Simulation summary

Task: estimate the HISS result for an O2 molecule at an interstitial site in amorphous InGaZnO with an In:Ga:Zn ratio of 10:1:1 (adjacent to a void, where the 0 charge state is a spin-triplet O2 molecule with one O coordinated to Zn at 2.49 Å and the other to no cation, EF at the conduction band edge, with respect to gaseous O2) (remark: a learned potential made the glass; not checked against measurements, and a related check on crystals missed; without dispersion; one site in one model; includes a lasting rearrangement of the glass).
Answer: formation energy (charge -1) 0.27 eV and formation energy (charge -2) -1.14 eV

Task: estimate the rev-vdW-DF2 result for CH3CO on the (111) surface of molybdenum (remark: this method missed its lab check).
Answer: formation energy (against CH4(g), H2O(g) and H2(g)) 1.12 eV

Q: What does r2SCAN give for F_O in a-InGaZnO4 (cooling rate 3 K/ps) (O site with Ga–O = 1.85 Å and Zn–O = 2.03, 2.07, 2.09 Å before defect formation, EF = E_CBM, chemical potentials from ½F2 and ½O2) (remark: a learned potential made the glass; not checked against measurements; one site in one model)?
A: The formation energy (charge +1) is -0.97 eV and the formation energy (charge -1) is 1.11 eV.

Q: What does RPBE//rev-vdW-DF2 give for cyclo[CCCHCHCH] adsorbed on Ru/Si-terminated CsCl-type RuSi(110) (remark: the same calculation in rev-vdW-DF2 missed its lab check)?
A: The formation energy (against CH4(g) and H2(g)) is 7.97 eV.

Q: What does HISS give for an O vacancy near the o-Hf0.5Zr0.5O2(100)/a-SiO2 interface (2.1 Å into the amorphous SiO2 from interface 2, at a site bonded to 2 Si, Fermi level at the VBM of orthorhombic Hf0.5Zr0.5O2, against O2 molecules) (remark: one site in one model; not converged with the cell's size; not checked against measurements)?
A: The formation energy (charge +2) is 1.56 eV.

Q: What does optB88-vdW//rev-vdW-DF2 give for Al(CH3CH(CH2)CH3)(N(CH3)2) adsorbed on Al-terminated γ-TiAl(110) (remark: the same calculation in rev-vdW-DF2 missed its lab check)?
A: The formation energy (against Al(s), CH4(g), NH3(g) and H2(g)) is 1.98 eV.

Q: What does HSE06 (relaxed in HSE06) give for a single F-for-O substitution in an amorphous oxide with cation composition In:Ga:Zn = 1:4:1 (averaged across sites, EF at the CBM, relative to half the F2 and half the O2 energies) (remark: a learned potential made the glass; not checked against measurements; some of its traps are shallow in r2SCAN, and may ionise in a larger cell)?
A: The formation energy (charge -1) is 0.48 eV.

Task: estimate the RPBE//rev-vdW-DF2 result for CH3N(ads) on Si-terminated WSi2(112), tetragonal phase (remark: the same calculation in rev-vdW-DF2 missed its lab check).
Answer: formation energy (against CH4(g), NH3(g) and H2(g)) 1.06 eV

Task: estimate the RPBE//rev-vdW-DF2 result for CH3N(CH2)NH2 on the (111) surface of copper (remark: the same calculation in rev-vdW-DF2 missed its lab check).
Answer: formation energy (against CH4(g), NH3(g) and H2(g)) 4.97 eV

Q: What does r2SCAN give for near-interface oxygen vacancy in a-HfO2/a-InGa3Zn2O8 (site with 1 Ga and 3 In neighbors in amorphous InGa3Zn2O8, 4.0 Å away from interface 2, electron chemical potential at the a-InGa3Zn2O8 VBM, with respect to O2 molecules) (remark: one site in one model; includes a wider rearrangement of the stack; not converged with the cell's size; not checked against measurements)?
A: The formation energy (charge 0) is 2.97 eV.

Q: What does rev-vdW-DF2 give for atomic O adsorbed on Rh(111) precovered with 7.9 O per nm² (1.01 nm² cell) (remark: this method missed its lab check on clean surfaces)?
A: The formation energy (against H2O(g) and H2(g)) is 1.31 eV and the change in adsorption energy from the clean surface (positive if weaker) is 1.10 eV.

Task: estimate the optB88-vdW//rev-vdW-DF2 result for cyclic surface species [CCCHCHCHCH] on the Al termination of RuAl(100) (remark: the same calculation in rev-vdW-DF2 missed its lab check).
Answer: formation energy (against CH4(g) and H2(g)) 6.38 eV

Task: estimate the r2SCAN result for a single F-for-O substitution in an amorphous oxide with cation composition In:Ga:Zn = 3:2:1 (relative to half a molecule each of F2 and O2, electron chemical potential at the CBM, O site with original nearest neighbours Ga at 1.86, 1.95 Å and In at 2.15 Å) (remark: a learned potential made the glass; not checked against measurements; one site in one model; includes a lasting rearrangement of the glass).
Answer: formation energy (charge +1) -1.10 eV

Q: What does HISS give for near-interface oxygen vacancy in a-HfO2/a-In3GaZn2O8 (6.6 Å deep in a-In3GaZn2O8 from interface 2, bonded to 1 Ga, 1 In and 1 Zn, for EF at the valence band edge of a-In3GaZn2O8 and O2 molecules as the reservoir) (remark: one site in one model; not checked against measurements)?
A: The formation energy (charge 0) is 3.72 eV.

Q: What does RPBE//rev-vdW-DF2 give for CH3C(CH)C(CH2)(CH3)O on the (0001) surface of ruthenium (remark: the same calculation in rev-vdW-DF2 missed its lab check)?
A: The formation energy (against CH4(g), H2O(g) and H2(g)) is 7.12 eV.

Task: estimate the r2SCAN result for incorporated water (one molecule, as H2O or two hydroxyls) in amorphous In-Ga-Zn-O with [In]:[Ga]:[Zn] = 1:1:2 (at a site beside a void where it rests at charge 0 as two hydroxyls, with O bonded to Ga at 1.91 Å, In at 2.13 Å, and O bonded to Zn at 1.98 Å, In at 2.21 Å, Fermi level at the conduction band minimum, against water vapour) (remark: a learned potential made the glass; not checked against measurements, and a related check on crystals missed; without dispersion; one site in one model; includes a lasting rearrangement of the glass).
Answer: formation energy (charge 0) -1.37 eV